rutile vanadium dioxide in #136 was studied in PBE, where its cell parameter a equals 4.588 Å, its c equals 2.844 Å, its density ρ equals 4.603 g/cm3, its mean nearest-neighbour (NN) spacing equals 1.926 Å and its smallest interatomic separation equals 1.926 Å. In the lab, VO2 (P42/mnm) shows a = 4.54 Å (rutile, X-ray diffraction) and a density of 4.65 g/cm³ (tetragonal, theoretical density). Within PBE, the (11-20) surface of YTe in P63/mmc (8.5 Å film) is found to have a vacuum work function of 3.15 eV. Within PBEsol, a neutral vacancy on the Zn sublattice in CdZnS2 in #160 (supercell size: 28 atoms) (remark: doubtful: the moment doesn't fit the electron count, so bands are partly filled on this k-mesh) is found to have a cell spin magnetic moment of 0.560 μ_B and a highest spin moment of any atom of 0.061 μ_B. Within r2SCAN+D3(BJ), a 2D slab of HfZr2SnS8 in #8 (1L) is found to have an ionization potential of 6.86 eV.